Simulation summary

Calculations on the point defect V_S^{0} (site 4 of 4) in TaMo2SnS8 in P-6m2 (36-atom supercell, elemental reference states) with r²SCAN+rVV10 yield a defect formation enthalpy ΔHf of 3.0 eV. Calculations on the point defect P_Se (site 5 of 5) in Hf4S2Se5Te in Pm (sublattice concentration 1/10) with r²SCAN+D3(BJ) yield a computed energy gap between occupied and unoccupied states of 0.000 eV.